Calculations on Co_Ni at the (111) twin boundary of MnP-type NiSi (solute concentration at the boundary of 1 atom/1.14 nm²) with RPBE (remark: not checked against measurements) yield an E_seg,min (from a substitutional site in bulk NiSi, negative if bound) of 0.04 eV.
Calculations on the surface reaction SiIOH_ads → OH_ads + SiI_ads on Mo5Si3(110), Si termination with RPBE//rev-vdW-DF2 (remark: not checked against measurements) yield a reaction energy E_rxn, non-interacting separate adsorbates of 0.18 eV.
With r2SCAN+rVV10, we obtain for SnS-structured monolayer SiTe (lowest form kept from a search in a 2×2 cell, on the polar form's lattice, space group Pmn21) (remark: not checked against measurements; the gap closes away from the polar form, so it's sensitive to the k-mesh; the gap closes, so it's sensitive to the k-mesh; only roughly relaxed, and may have returned to the polar or another known form) an energy referenced to the polar state of 0.00 meV per 4-atom cell.
With GGA-PBEsol, we obtain for the a fault with a vector of about [0.65 -0.62 0.57], which began as the antiphase boundary on (2 3 1) with displacement vector 1/2[1 -1 1] in CsCl-type OsAl (remark: not checked against measurements; it slid to another displacement vector as it relaxed) an anti-phase boundary energy (APBE) of 0.493 J m⁻².